- C<sub>11</sub>H<sub>17</sub>NO<sub>9</sub>Zn (space group P1): r2SCAN+rVV10 elastic modulus c<sub>45</sub> -4.5 GPa, elastic modulus c<sub>46</sub> 1.8 GPa, elastic modulus c<sub>56</sub> 0.2 GPa
- CaZnSi<sub>3</sub>O<sub>8</sub> (space group P-1): r2SCAN elastic modulus c<sub>24</sub> -12.1 GPa, elastic modulus c<sub>25</sub> 0.5 GPa, elastic modulus c<sub>26</sub> 0.2 GPa, elastic modulus c<sub>34</sub> -8.8 GPa, elastic modulus c<sub>35</sub> -6.4 GPa, elastic modulus c<sub>36</sub> -3.3 GPa
- Tl<sub>2</sub>SiSeS<sub>2</sub> (space group P-1): r2SCAN+rVV10 elastic modulus c<sub>24</sub> -8.9 GPa, elastic modulus c<sub>25</sub> -2.2 GPa, elastic modulus c<sub>26</sub> -0.2 GPa, elastic modulus c<sub>34</sub> 7.4 GPa, elastic modulus c<sub>35</sub> -4.0 GPa, elastic modulus c<sub>36</sub> -3.5 GPa
- Zr<sub>2</sub>GeN (space group P6<sub>3</sub>/mmc): r2SCAN elastic modulus c<sub>11</sub> 239 GPa, elastic modulus c<sub>12</sub> 111 GPa, elastic modulus c<sub>13</sub> 134 GPa, elastic modulus c<sub>33</sub> 272 GPa, elastic modulus c<sub>44</sub> 118 GPa
- MnPd5Cu4 (space group P4/mmm): r2SCAN elastic modulus c<sub>11</sub> 188 GPa, elastic modulus c<sub>12</sub> 155 GPa, elastic modulus c<sub>13</sub> 155 GPa, elastic modulus c<sub>33</sub> 193 GPa, elastic modulus c<sub>44</sub> 101 GPa, elastic modulus c<sub>66</sub> 105 GPa
- C18H22CuN4O8S2 (space group P-1): r2SCAN+rVV10 elastic modulus c<sub>44</sub> 10.0 GPa, elastic modulus c<sub>55</sub> 22.6 GPa, elastic modulus c<sub>66</sub> 13.5 GPa, elastic modulus c<sub>14</sub> -8.0 GPa, elastic modulus c<sub>15</sub> -10.4 GPa, elastic modulus c<sub>16</sub> 8.4 GPa
- Ba<sub>3</sub>Al<sub>2</sub>S<sub>6</sub> (space group C2/c): r2SCAN+rVV10 elastic modulus c<sub>11</sub> 98.9 GPa, elastic modulus c<sub>12</sub> 20.7 GPa, elastic modulus c<sub>13</sub> 17.7 GPa, elastic modulus c<sub>22</sub> 75.4 GPa, elastic modulus c<sub>23</sub> 28.9 GPa, elastic modulus c<sub>33</sub> 54.5 GPa
- Zr<sub>4</sub>MnRh<sub>3</sub> (space group P4/mmm): r2SCAN elastic modulus c<sub>11</sub> 180 GPa, elastic modulus c<sub>12</sub> 131 GPa, elastic modulus c<sub>13</sub> 108 GPa, elastic modulus c<sub>33</sub> 208 GPa, elastic modulus c<sub>44</sub> 45.9 GPa, elastic modulus c<sub>66</sub> 49.6 GPa
- BiAuOS (space group C2/m): r2SCAN elastic modulus c<sub>44</sub> 45.3 GPa, elastic modulus c<sub>55</sub> 18.3 GPa, elastic modulus c<sub>66</sub> 23.1 GPa, elastic modulus c<sub>15</sub> 21.6 GPa, elastic modulus c<sub>25</sub> 15.4 GPa, elastic modulus c<sub>35</sub> 12.0 GPa
- HfZr3O8 (space group P-1): r2SCAN elastic modulus c<sub>11</sub> 326 GPa, elastic modulus c<sub>12</sub> 90.5 GPa, elastic modulus c<sub>13</sub> 176 GPa, elastic modulus c<sub>22</sub> 257 GPa, elastic modulus c<sub>23</sub> 166 GPa, elastic modulus c<sub>33</sub> 406 GPa
- CrSi<sub>2</sub> (space group Fddd): r2SCAN elastic modulus c<sub>44</sub> 154 GPa, elastic modulus c<sub>55</sub> 182 GPa, elastic modulus c<sub>66</sub> 185 GPa
- Cu<sub>2</sub>Ag<sub>3</sub>Au<sub>3</sub> (space group Immm): r2SCAN elastic modulus c<sub>44</sub> 50.5 GPa, elastic modulus c<sub>55</sub> 50.1 GPa, elastic modulus c<sub>66</sub> 35.8 GPa
- SrMnIrP<sub>2</sub> (space group I-4m2): r2SCAN elastic modulus c<sub>11</sub> 144 GPa, elastic modulus c<sub>12</sub> 24.5 GPa, elastic modulus c<sub>13</sub> 62.5 GPa, elastic modulus c<sub>33</sub> 96.5 GPa, elastic modulus c<sub>44</sub> 29.4 GPa, elastic modulus c<sub>66</sub> 42.0 GPa
- Ca<sub>4</sub>HfN<sub>4</sub> (space group P-1): r2SCAN elastic modulus c<sub>24</sub> -5.9 GPa, elastic modulus c<sub>25</sub> -1.3 GPa, elastic modulus c<sub>26</sub> 1.7 GPa, elastic modulus c<sub>34</sub> -8.4 GPa, elastic modulus c<sub>35</sub> 6.3 GPa, elastic modulus c<sub>36</sub> 11.1 GPa
- Mg<sub>5</sub>Hf<sub>3</sub> (space group P4/mmm): r2SCAN elastic modulus c<sub>11</sub> 128 GPa, elastic modulus c<sub>12</sub> 8.8 GPa, elastic modulus c<sub>13</sub> 50.3 GPa, elastic modulus c<sub>33</sub> 47.4 GPa, elastic modulus c<sub>44</sub> 42.1 GPa, elastic modulus c<sub>66</sub> 13.0 GPa
- VWB<sub>2</sub> (space group Pmc2<sub>1</sub>): r2SCAN elastic modulus c<sub>11</sub> 626 GPa, elastic modulus c<sub>12</sub> 161 GPa, elastic modulus c<sub>13</sub> 196 GPa, elastic modulus c<sub>22</sub> 615 GPa, elastic modulus c<sub>23</sub> 211 GPa, elastic modulus c<sub>33</sub> 563 GPa
- Mn<sub>3</sub>Ta<sub>2</sub>S<sub>8</sub> (space group Pbam): r2SCAN elastic modulus c<sub>44</sub> 18.9 GPa, elastic modulus c<sub>55</sub> 18.6 GPa, elastic modulus c<sub>66</sub> 32.0 GPa
- SrRh<sub>4</sub>Sn<sub>6</sub> (space group I-42m): r2SCAN elastic modulus c<sub>11</sub> 203 GPa, elastic modulus c<sub>12</sub> 52.6 GPa, elastic modulus c<sub>13</sub> 67.5 GPa, elastic modulus c<sub>33</sub> 220 GPa, elastic modulus c<sub>44</sub> 61.3 GPa, elastic modulus c<sub>66</sub> 33.2 GPa
- IrGe<sub>4</sub> (space group P3<sub>1</sub>21): r2SCAN elastic modulus c<sub>11</sub> 205 GPa, elastic modulus c<sub>12</sub> 85.7 GPa, elastic modulus c<sub>13</sub> 71.1 GPa, elastic modulus c<sub>33</sub> 241 GPa, elastic modulus c<sub>44</sub> 76.2 GPa, elastic modulus c<sub>14</sub> 10.0 GPa
- kotoite-type Mg<sub>3</sub>(BO<sub>3</sub>)<sub>2</sub>: r2SCAN elastic modulus c<sub>11</sub> 325 GPa, elastic modulus c<sub>12</sub> 74.7 GPa, elastic modulus c<sub>13</sub> 71.7 GPa, elastic modulus c<sub>22</sub> 239 GPa, elastic modulus c<sub>23</sub> 53.5 GPa, elastic modulus c<sub>33</sub> 273 GPa
- Y<sub>4</sub>Ni<sub>13</sub>C<sub>4</sub> (space group Cmmm): r2SCAN elastic modulus c<sub>44</sub> 59.6 GPa, elastic modulus c<sub>55</sub> 56.0 GPa, elastic modulus c<sub>66</sub> 82.2 GPa
- Sc5SiTe4 (space group I4/m): r2SCAN elastic modulus c<sub>16</sub> 8.0 GPa
- Cu<sub>4</sub>InSn (space group F-43m): r2SCAN elastic modulus c<sub>11</sub> 149 GPa, elastic modulus c<sub>12</sub> 94.7 GPa, elastic modulus c<sub>44</sub> 54.6 GPa
- CrFeB<sub>2</sub> (space group Amm2): r2SCAN elastic modulus c<sub>11</sub> 520 GPa, elastic modulus c<sub>12</sub> 169 GPa, elastic modulus c<sub>13</sub> 149 GPa, elastic modulus c<sub>22</sub> 484 GPa, elastic modulus c<sub>23</sub> 170 GPa, elastic modulus c<sub>33</sub> 578 GPa